First-principles data

alpha-Al2O3 (R-3c), Ca on Al's site next to Mg on Al's site, charge -1, spin 1/2, about C1 symmetry / PBEsol on HSE06 geometries / integrated spin density summed over all Al sites: 0.00 electrons / integrated spin density summed over all Ca sites: 0.02 electrons / integrated spin density summed over all Mg sites: 0.00 electrons / integrated spin density summed over all O sites: 0.99 electrons